DFT results

- Co2B2O5 (#2), Cr_Co (site 2 of 2), 1-in-8 replacement: PBEsol total magnetization of the cell 23 μB
- VNCl4 (P-1), neutral N vacancy, 36-atom cell: vdW-DF2 total magnetization of the cell 1 μB, highest spin moment of any atom 0.975 μB
- ordered BaZr0.5Ti0.5O3 (#99), Sb_Ti, 1-in-4 replacement: r2SCAN total magnetization of the cell 1 μB, highest spin moment of any atom 0.525 μB
- SiO2 (#19), Pt_Si (site 1 of 2), 6.25% Pt doping: PBEsol total magnetization of the cell 2 μB, highest spin moment of any atom 0.742 μB
- Mg3Nb2O7F (#1), short dopant–dopant distance: PBEsol total magnetization of the cell 2 μB, highest spin moment of any atom 0.386 μB
- CsClF2 (#166), neutral V_Cl, 32 atoms/cell: HLE17 total magnetization of the cell 1 μB, highest spin moment of any atom 0.294 μB
- cubic perovskite TlMnCl3 (Pm-3m), neutral Cl vacancy, 30-atom cell: r2SCAN+rVV10 (remark: doubtful) total magnetization of the cell 0.111 μB, highest spin moment of any atom 4.462 μB
- L12 CrPt3, Bi_Cr, 1-in-8 replacement: HSE06 (remark: doubtful) total magnetization of the cell 24.27 μB
- In2Al4P3Sb3 (#156), Zn_In (next to 3 P and 1 Sb), 1-in-8 replacement: SOGGA11 (remark: doubtful) total magnetization of the cell 0.422 μB, highest spin moment of any atom 0.033 μB
- half-Heusler TiPtGe, Mg_Ge, 1-in-8 replacement: optB86b-vdW (remark: doubtful: the moment doesn't fit the electron count, so bands are partly filled on this k-mesh) total magnetization of the cell 1.794 μB, highest spin moment of any atom 0.457 μB
- gamma-GaSe (R3m), Ta substituting for Se (site 1 of 2), 7.14% Ta: SOGGA11 total magnetization of the cell 1 μB, highest spin moment of any atom 0.491 μB
- YAlGeO5 (Pbam), Si substituting for Al, 1 in 4: PBEsol (remark: doubtful: the moment doesn't fit the electron count, so bands are partly filled on this k-mesh) total magnetization of the cell 0.500 μB, highest spin moment of any atom 0.043 μB
- InGaAl4Sb6 (#6), neutral V_In, 48 atoms/cell: r2SCAN+rVV10 (remark: doubtful) total magnetization of the cell 0.430 μB, highest spin moment of any atom 0.050 μB
- ordered LiBa0.5Ca0.5P (#164), neutral V_P, 54 atoms/cell: HSE06 (remark: doubtful) total magnetization of the cell 0.250 μB, highest spin moment of any atom 0.004 μB
- Y2MnS4 (I41/amd), Zr substituting for Y, 1 in 8: mBEEF (remark: doubtful: the moment doesn't fit the electron count, so bands are partly filled on this k-mesh) total magnetization of the cell 19.1 μB, highest spin moment of any atom 4.445 μB
- Ruddlesden-Popper Sr3Mn2O7, neutral V_O (site 2 of 3), 48 atoms/cell: r2SCAN (remark: not the ground state) total magnetization of the cell 26 μB, highest spin moment of any atom 3.116 μB